Calculated properties

Formula; Case; Functional; Remark; Result
Ru(0001) (clean surface); "reaction Hf(OtBu)4 → Hf(OtBu)3* + OtBu* (Hf(OtBu)4 = tetrakis(tert-butoxo)hafnium) at a full inhibitor layer of bis(dimethylamino)dimethylsilane (bound by SiMe2(NMe2)2 → SiC6H17N2* + ½ H2; 1.9 per nm²), 1.57 nm² supercell, gas pressure 10 Pa"; transition-state theory on r²SCAN+rVV10; "not checked against measurements; from a constrained structure, not a true saddle; the inhibitors move aside, over an unknown barrier; with estimated vibrations"; "log10 of the forward prefactor in s⁻¹ at 250 °C, with the adsorbed state as the initial state 11.8; log10 of the forward rate constant from the adsorbed state (s⁻¹) at 250 °C -27.2"
amorphous SiO2 with 4.1 OH per nm²; "reaction O-H* + HfCp(NMe2)3 → O-Hf(C5H5)(NMe2)2* + HNMe2 (HfCp(NMe2)3 = (cyclopentadienyl)tris(dimethylamido)hafnium) at a full inhibitor layer of 1,2,4-triazole (bound by triazole + OH* → C2H2N3* + H2O; 3.4 per nm²), 1.45 nm² cell, gas at 10 Pa"; transition-state theory on r²SCAN+rVV10; "not checked against measurements; from a constrained structure, not a true saddle; one patch of a glass that a learned potential made; the slab has a lower form; with estimated vibrations"; "log10 of the forward prefactor in s⁻¹ at 250 °C, with the adsorbed state as the initial state 10.2; log10 of the forward rate constant from the adsorbed state (s⁻¹) at 250 °C -7.1"
amorphous Si3N4 surface with 4.3 NH2 nm⁻² and 4.3 NH nm⁻²; "reaction MoOF4 → MoOF3* + F* at a full inhibitor layer of acetylacetone (enol) (bound by Hacac + NH2* → C5H7O2* + NH3; 3.4 per nm²), less one molecule per cell,, 1.16 nm² supercell, gas pressure 10 Pa"; transition-state theory on r²SCAN+rVV10; "not checked against measurements; an unconfirmed saddle; its edge-sharing tetrahedra may be unusually reactive; one patch of a glass that a learned potential made; other bonds change too; the slab has a lower form; with estimated vibrations"; "log10 of the forward prefactor in s⁻¹ at 400 °C, with the adsorbed state as the initial state 11.2; log10 of the forward rate constant from the adsorbed state (s⁻¹) at 400 °C -4.0"